Computed values

Calculations on ClF3 adsorbed on bare TiN(100) (coverage 0.86 per nm², reacted: split into Cl (on Ti) and 3 × F (on Ti), 3 Cl-F bonds opened) with vdW-DF2 yield a closest bonding distance of adsorbate F to surface Ti of 1.82 angstrom.

With rev-vdW-DF2, we obtain for HF adsorbed on the clean C54 TiSi2(001) surface (intact molecule, surface coverage 0.64 nm^-2) (remark: the thin slab distorts; the surface is metastable, as it has a lower form) a closest bonding distance of adsorbate F to surface Ti of 2.22 angstrom.